Calculated properties

| formula | space group | case | functional | calculated bandgap energy [eV] | experiment |
|---|---|---|---|---|---|
| Tl$_2$PBi | I$\bar{4}$2d | in the In$_2$PBi lattice | r2SCAN+SOC | 0.00 | - |
| CdSiS3 | R-3 | on the lattice of ZnSiS3 | evGW0@r2SCAN | 2.35 | - |
| HfAuAl | F-43m | -0.5% biaxial strain in the (001) plane | HSE06 | 0.95 | - |
| TaCr$_2$N | Cmmm | - | HSE06 | 0.00 | - |
| BaSrICl$_3$ | R3m | - | DD-r2SCANH | 7.33 | - |
| beta-GaN | - | under biaxial strain of -0.8% in the (001) plane | HSE06 | 3.03 | unstrained GaN (β, F-43m): band gap 3.23 eV (300 K, direct) |
| In$_2$GaAlAs$_4$ | Pm | - | LDA | 0.00 | - |
| Ti$_4$ZnInO$_2$ | P$\bar{6}$m2 | - | HSE06 | 0.00 | - |
| In$_2$AlP$_2$As | P$\bar{3}$m1 | - | PBEsol+SOC | 0.00 | - |
| Sc$_6$NiPd$_2$Zn$_3$ | Cmmm | - | HSEsol | 0.00 | - |
| CaGa$_2$Se$_4$ | I422 | - | HSE06 | 2.67 | - |
| WTiS$_3$Te | P3m1 | - | HSE03 | 0.00 | - |
| MoSi2-type Ti$_2$Pd | I4/mmm | - | MS2 | 0.00 | - |
| Ti2Si2TeSe | P4mm | - | sX-LDA | 0.00 | - |
| Na$_3$WO$_3$F$_3$ | R3 | under uniaxial strain of -1.2% in the [0001] direction | HSE06 | 6.19 | - |
| GaAl$_2$N$_2$P | Cm | - | B3LYP | 1.66 | - |
| SrNbO$_3$ | I4/mcm | - | OFR2 | 0.00 | - |
| In$_7$P$_2$As$_5$ | R3m | - | HSE06 | 0.61 | - |
| RbInSe | Cmcm | under uniaxial strain of +1% in the [010] direction | HSE06 | 0.39 | - |
| SnSi$_5$ | I$\bar{4}$m2 | under uniaxial strain of +3% in the [001] direction, other dimensions fixed | HSE06 | 0.84 | - |
| MgLaScCd | F-43m | -1% uniaxial strain along [100] | HSE06 | 0.00 | - |
| NiSbAs | Pmn21 | - | PBEsol+DMFT | 0.00 | - |
| CuAu-ordered CuInS$_2$ | - | under biaxial strain of +2% in the (100) plane | r2SCAN | 0.18 | CuInS2 (phase not stated): band gap 1.55 eV (single crystal, 4.2 K, A exciton energy plus exciton binding energy, In-rich p-type, photoluminescence) |
| Cd$_4$MgZnSe$_5$Te | Cm | under biaxial strain of -3% in the (001) plane | HSE06 | 1.57 | - |
| SrAu$_2$Zn | R$\bar{3}$m | in the SrRh$_2$Zn lattice | HSE03+SOC | 0.00 | - |
| HfZr$_3$V$_4$Ge$_4$ | I4mm | - | PBEsol | 0.00 | - |
| TiNbFe | Imma | - | AM05 | 0.00 | - |
| CuBC4N4 | P-43m | +1.2% biaxial strain in the (111) plane | HISS | 5.46 | - |
| MgIn$_2$SnAs$_4$ | I$\bar{4}$2m | external pressure of 1 GPa | HSE06 | 0.94 | - |
| chalcopyrite AgGaS2 | I-42d | -1.2% uniaxial strain along [110] | DD-r2SCANH | 2.60 | unstrained AgGaS2 (I-42d): band gap 2.76 eV (298 K) |
| LaSi$_2$Al$_2$ | I4/mmm | - | PBEsol+SOC | 0.00 | - |
| Zn$_5$Se$_4$Te | I$\bar{4}$m2 | under biaxial strain of +1% in the (100) plane | HSEsol | 1.88 | - |